{"compound": "TiSiC2", "space_group": "#160", "method": "SevenNet-l3i5 (machine-learned potential)", "polycrystalline shear modulus in the Voigt-Reuss-Hill approximation [GPa]": 53.92, "VRH-averaged elastic modulus E [GPa]": 145.1, "stiffness matrix element C11 [GPa]": 287.5, "stiffness matrix element C12 [GPa]": 111.6, "stiffness matrix element C13 [GPa]": 87.83, "stiffness matrix element C33 [GPa]": 262.2}
{"compound": "Nb-V-Cr-Fe compound Nb6V4CrFe", "space_group": "#12", "method": "PET-OMat-S (machine-learned potential)", "polycrystalline shear modulus in the Voigt-Reuss-Hill approximation [GPa]": 22.06, "VRH-averaged elastic modulus E [GPa]": 63.53, "ω_max(Γ) of the simulation cell [cm⁻¹]": 256.9, "ΔE_mix vs. Cmmm Nb3V2Cr and Cmmm Nb3V2Fe [meV atom⁻¹]": -2.451, "Voigt-Reuss-Hill Poisson ratio ν_VRH": 0.440, "polycrystalline longitudinal sound velocity [km s⁻¹]": 5.148}
{"compound": "barium magnesium selenide BaMg3Se4", "space_group": "#221", "method": "PET-OMAD-S (machine-learned potential)", "polycrystalline shear modulus in the Voigt-Reuss-Hill approximation [GPa]": 30.00, "VRH-averaged elastic modulus E [GPa]": 75.63, "ω_max(Γ) of the simulation cell [cm⁻¹]": 236.6, "Voigt-Reuss-Hill Poisson ratio ν_VRH": 0.260, "polycrystalline longitudinal sound velocity [km s⁻¹]": 4.644, "vt (polycrystal) [km s⁻¹]": 2.643}
{"compound": "magnesium lead tin sulfide MgPb3Sn2S6", "space_group": "#156", "method": "PET-OMAD-S (machine-learned potential)", "polycrystalline shear modulus in the Voigt-Reuss-Hill approximation [GPa]": 28.08, "VRH-averaged elastic modulus E [GPa]": 72.57, "stiffness matrix element C11 [GPa]": 87.48, "stiffness matrix element C12 [GPa]": 34.78, "stiffness matrix element C13 [GPa]": 47.90, "stiffness matrix element C33 [GPa]": 90.05}
{"compound": "CaYAsS", "space_group": "R3m", "method": "PBEsol", "polycrystalline shear modulus in the Voigt-Reuss-Hill approximation [GPa]": 45.53, "VRH-averaged elastic modulus E [GPa]": 111.2, "stiffness matrix element C11 [GPa]": 126.5, "stiffness matrix element C12 [GPa]": 34.36, "stiffness matrix element C13 [GPa]": 41.20, "stiffness matrix element C33 [GPa]": 110.8}
{"compound": "GaAl4N2P3", "space_group": "#119", "method": "SG4", "polycrystalline shear modulus in the Voigt-Reuss-Hill approximation [GPa]": 55.68, "VRH-averaged elastic modulus E [GPa]": 144.0, "stiffness matrix element C11 [GPa]": 207.1, "stiffness matrix element C12 [GPa]": 70.68, "stiffness matrix element C13 [GPa]": 94.53, "stiffness matrix element C33 [GPa]": 129.5}
{"compound": "ordered MgTe0.25Se0.75", "space_group": "#186", "method": "PET-OMat-S (machine-learned potential)", "polycrystalline shear modulus in the Voigt-Reuss-Hill approximation [GPa]": 14.77, "VRH-averaged elastic modulus E [GPa]": 39.59, "stiffness matrix element C11 [GPa]": 62.43, "stiffness matrix element C12 [GPa]": 34.35, "stiffness matrix element C13 [GPa]": 28.85, "stiffness matrix element C33 [GPa]": 63.55}
{"compound": "In8NP7", "space_group": "P-4m2", "method": "PBEsol", "polycrystalline shear modulus in the Voigt-Reuss-Hill approximation [GPa]": 32.63, "VRH-averaged elastic modulus E [GPa]": 84.96, "stiffness matrix element C11 [GPa]": 122.6, "stiffness matrix element C12 [GPa]": 35.25, "stiffness matrix element C13 [GPa]": 57.26, "stiffness matrix element C33 [GPa]": 98.08}
{"compound": "NaNb3O8", "space_group": "C2/c", "method": "MACE-MPA-0 (machine-learned potential)", "polycrystalline shear modulus in the Voigt-Reuss-Hill approximation [GPa]": 48.57, "VRH-averaged elastic modulus E [GPa]": 123.5, "Voigt-Reuss-Hill Poisson ratio ν_VRH": 0.272, "polycrystalline longitudinal sound velocity [km s⁻¹]": 5.798, "vt (polycrystal) [km s⁻¹]": 3.247, "Debye temperature from elastic wave velocities [K]": 458.7}
{"compound": "Mg4SnGeO8", "space_group": "F-43m", "method": "PBEsol", "polycrystalline shear modulus in the Voigt-Reuss-Hill approximation [GPa]": 78.32, "VRH-averaged elastic modulus E [GPa]": 201.2, "stiffness matrix element C11 [GPa]": 230.3, "stiffness matrix element C12 [GPa]": 118.0, "stiffness matrix element C44 [GPa]": 97.91}
{"compound": "Zr5MoC2N4", "space_group": "#187", "method": "PET-OMAD-S (machine-learned potential)", "polycrystalline shear modulus in the Voigt-Reuss-Hill approximation [GPa]": 130.2, "VRH-averaged elastic modulus E [GPa]": 329.2, "stiffness matrix element C11 [GPa]": 417.8, "stiffness matrix element C12 [GPa]": 141.8, "stiffness matrix element C13 [GPa]": 130.2, "stiffness matrix element C33 [GPa]": 450.1}
{"compound": "InBr2I", "space_group": "#12", "method": "rVV10", "polycrystalline shear modulus in the Voigt-Reuss-Hill approximation [GPa]": 5.28, "VRH-averaged elastic modulus E [GPa]": 14.12, "Voigt-Reuss-Hill Poisson ratio ν_VRH": 0.339, "polycrystalline longitudinal sound velocity [km s⁻¹]": 2.156, "vt (polycrystal) [km s⁻¹]": 1.065}
{"compound": "Y-Ni-Au compound YNi3Au2", "space_group": "#191", "method": "MACE-MPA-0 (machine-learned potential)", "polycrystalline shear modulus in the Voigt-Reuss-Hill approximation [GPa]": 59.93, "VRH-averaged elastic modulus E [GPa]": 157.1, "stiffness matrix element C11 [GPa]": 220.5, "stiffness matrix element C12 [GPa]": 100.2, "stiffness matrix element C13 [GPa]": 86.63, "stiffness matrix element C33 [GPa]": 259.5}
{"compound": "V-Cu-Al compound VCuAl2", "space_group": "#123", "method": "PET-MAD-S 1.6 (machine-learned potential)", "polycrystalline shear modulus in the Voigt-Reuss-Hill approximation [GPa]": 93.65, "VRH-averaged elastic modulus E [GPa]": 228.1, "stiffness matrix element C11 [GPa]": 232.5, "stiffness matrix element C12 [GPa]": 78.93, "stiffness matrix element C13 [GPa]": 88.89, "stiffness matrix element C33 [GPa]": 233.6}
{"compound": "sodium cadmium tin bromide Na2CdSnBr6", "space_group": "#146", "method": "PET-MAD-S 1.6 (machine-learned potential)", "polycrystalline shear modulus in the Voigt-Reuss-Hill approximation [GPa]": 9.08, "VRH-averaged elastic modulus E [GPa]": 24.16, "stiffness matrix element C11 [GPa]": 33.94, "stiffness matrix element C12 [GPa]": 17.05, "stiffness matrix element C13 [GPa]": 19.09, "stiffness matrix element C33 [GPa]": 35.59}
{"compound": "ordered NbAs0.25P0.75", "space_group": "#5", "method": "PET-OMAD-S (machine-learned potential)", "polycrystalline shear modulus in the Voigt-Reuss-Hill approximation [GPa]": 88.61, "VRH-averaged elastic modulus E [GPa]": 227.0, "ω_max(Γ) of the simulation cell [cm⁻¹]": 379.8, "ΔE_mix vs. I41md NbAs and I41md NbP [meV atom⁻¹]": 8.909, "Voigt-Reuss-Hill Poisson ratio ν_VRH": 0.281, "polycrystalline longitudinal sound velocity [km s⁻¹]": 6.444}